DFT results

monoclinic hafnium oxide, Hf self-interstitial, M_tot = 1 μ_B at q = +3, M_tot = 0 μ_B at q = +2 by r2SCAN meta-GGA (remark: the host also self-traps holes; such barriers missed their lab check, and real ones can be far lower) → classical capture barrier from the configuration-coordinate curves (hole capture at charge +2) 2.07 eV, Marcus capture barrier (hole capture at charge +2) 1.90 eV